DFT results

Compound	Case	Theory	Remark	Segregation energy at the most favourable site relative to the corresponding bulk RuAl site, negative if bound [eV]
Mn_Al substitution at the Σ3 (112)[11̄0] STGB in CsCl-type RuAl	1.15 solute atoms per nm²	PBEsol	not checked against measurements	-0.24